{"compound": "BuNH2 adsorbed on α-cristobalite SiO2(101) with 2.4 OSiMe3 and 2.4 OH per nm²", "system": "coverage 0.61 per nm², intact", "method": "r²SCAN+rVV10", "remark": "one of several forms of this termination", "shortest O-H···N hydrogen bond length, from surface H to acceptor N [Å]": 1.56}